First-principles data

Q: What does r2SCAN on HSE06 geometries give for Al on Si's site next to S on O's site in alpha-quartz SiO2 (P3221) (charge +2, spin 1/2, about C1 symmetry, nucleus: S with 1 O at 1.58 Å and 1 Si at 2.35 Å, part of the defect and with the most spin)?
A: The net spin on the atom (in its Voronoi cell) is 0.706 electrons.

Task: estimate the PBEsol on HSE06 geometries result for Rh in an interstitial position ($\mathrm{Rh_{i}}$) in wurtzite GaN (charge 0, spin 1/2, about C1 symmetry, nucleus: Rh with 3 N at 1.92 to 2.29 Å and 5 Ga at 2.21 to 2.62 Å, part of the defect and with the most spin).
Answer: net spin on the atom (in its Voronoi cell) 0.506 electrons

Q: What does r2SCAN on HSE06 geometries give for a Si-vacancy complex ($\mathrm{Si_{C}}$–$\mathrm{V_{C}}$) in C (Fd-3m, cubic) (charge 0, spin 1, about D3d symmetry, nucleus: C with 4 C at 1.54 to 1.56 Å, 2.49 Å from the atom with the most spin, mean of 6 alike)?
A: The net spin on the atom (in its Voronoi cell) is 0.015 electrons.

Task: estimate the r2SCAN on r2SCAN+rVV10 geometries result for the reaction Zr-O + HBr → Zr-Br + H-O of one molecule with one Zr-O bond in Zr$_2$Al$_2$O$_7$ in non-crystalline form (at one 2.03 Å bond picked for a low transition state, with the attacked Zr bonded to 7 O, and the leaving O to 1 Al and 2 Zr at angles of 104° and 129° to the bond) (remark: the same calculation in r2SCAN+rVV10 missed its lab check on reaction energies; a learned potential made the glass; other bonds change too; the search is unsure in glasses with a metal; the molecule falls apart with no barrier; the attacked bond doesn't fully break).
Answer: reaction energy (from the free gas and the empty glass, negative if favourable) 0.83 eV

Task: estimate the r2SCAN ΔSCF on HSE06 geometries result for a Ge atom (bonded to 3 Si at 2.39 to 2.47 Å; 2.1 Å from the defect's centre; 7.4 Å into the Si0.75Ge0.25 from the interface) at a Ge vacancy (charge -1; spin moment 1 μB; 6.3 Å into the Si0.75Ge0.25 from the interface) in a stack of SiO$_2$/Si$_{0.75}$Ge$_{0.25}$(001) stack with the Si$_{0.75}$Ge$_{0.25}$ coherently strained to silicon (remark: atoms' shifts narrowly missed their lab check; one small model of the interface; the alloy is an ordered stand-in; the mean of any spin-split line).
Answer: core-level Ge 2p binding-energy shift (relative to the same atom without the defect) -0.85 eV

Q: What does harmonic transition-state theory on rev-vdW-DF2 give for chlorine loss from adsorbed Ti(CH$_3$)Cl (Ti(CH$_3$)Cl* → Ti(CH$_3$)* + Cl*) on the Si/Ti-terminated C54-TiSi$_2$(131) slab with bulk axes a < b < c (remark: this method missed its lab check on barriers)?
A: The log10 of the forward rate constant in s⁻¹ (200 °C) is -1.0, the log10 of the forward rate constant in s⁻¹ (300 °C) is 1.4, the log10 of the forward rate constant in s⁻¹ (400 °C) is 3.1 and the log10 of the backward rate constant in s⁻¹ (300 °C, per site at unit coverages) is 9.8.

Task: estimate the HSE result for a substitutional Sc impurity at the Mg site ($\mathrm{Sc_{Mg}}$) in periclase (MgO) (charge 0, spin 1/2, about D4h symmetry, nucleus: O with 6 Mg at 2.10 to 2.11 Å, 3.64 Å from the atom with the most spin, mean of 8 alike).
Answer: principal ¹⁷O hyperfine value (smallest in size) 0.07 MHz, principal ¹⁷O hyperfine value (middle in size) 0.13 MHz, principal ¹⁷O hyperfine value (largest in size) -0.64 MHz and core-polarization part of the isotropic ¹⁷O hyperfine coupling 0.03 MHz

Q: What does RPBE on r2SCAN geometries give for a substitutional Cu impurity at the Si site ($\mathrm{Cu_{Si}}$) in zirconium silicide ZrSi$_2$ (Cmcm, orthorhombic) (the lowest of the inequivalent sites, rich limits set by the pure elements or spontaneous vacancies, ignoring other compounds) (remark: not checked against measurements)?
A: The solution energy (Zr-rich, Cu from bulk Cu) is -0.72 eV and the solution energy (Si-rich, Cu from bulk Cu) is 0.11 eV.

Q: What does HISS give for interstitial H near the interface of amorphous Y2O3 on amorphous SiO2 (3.8 Å into the amorphous Y2O3 from interface 1, bonded to 1 O at charge +2, bonded to 3 Y at charge -1, Fermi level at the VBM of amorphous Y2O3, against H2 molecules) (remark: one site in one model; not checked against measurements)?
A: The formation energy (charge +1) is -3.93 eV.

Task: estimate the HSE result for N in an interstitial position ($\mathrm{N_{i}}$) in c-In$_2$O$_3$ (net spin 1 μB at charge +4 and 0 μB at charge +3, in a metastable form at charge +3) (remark: the same atoms are lower as another defect; the host also self-traps holes; such energies were too low in their lab check).
Answer: vertical photoionization energy (hole release from charge +4) 2.18 eV

Q: What does r2SCAN-D4/SMD//B3LYP-D4 give for the aqueous oxidation of the Si-Ge bond of SiH(GeH3)2-GeH3 (a cluster model of SiGe) by ClO⁻ (3 further explicit waters, etchant at 1 mol/L, multistep oxidation) (remark: this method missed its lab check; only the oxidant's O transfer was searched, and its Cl transfer may be much faster; ωB97M-V's barriers for Ge and SiGe are far above those from measured etch rates)?
A: The Gibbs energy barrier at 25 °C (largest rise from the reactants or any minimum reached first) is 45.5 kJ/mol and the log10 of the Eyring rate per bond in s⁻¹ (25 °C, 1 mol/L of etchant) is 4.8.

Task: estimate the HSE06 + one-dimensional multiphonon theory result for a Ca–vacancy defect pair ($\mathrm{Ca_{Ga}}$–$\mathrm{V_{O}}$) in monoclinic Ga$_2$O$_3$ (on the O site with 3 Ga neighbours at a mean 1.91 Å and the Ga site with 6 O neighbours at a mean 2.00 Å, net spin 1 μB at charge 0 and 0 μB at charge -1, in a metastable form at charge -1) (remark: one charge is never the lowest (negative U); the host also self-traps holes; other routes probably dominate; such values missed their lab check badly, and real capture can be far faster).
Answer: direct multiphonon capture cross-section at 300 K (hole capture at charge -1) 1.2e-20 cm², direct multiphonon capture cross-section at 150 K (hole capture at charge -1) 6.2e-22 cm², direct multiphonon capture cross-section at 450 K (hole capture at charge -1) 1.6e-19 cm², direct multiphonon capture coefficient at 300 K (hole capture at charge -1) 7.5e-14 cm³/s and activation energy of the capture cross-section near 300 K (hole capture at charge -1) 0.15 eV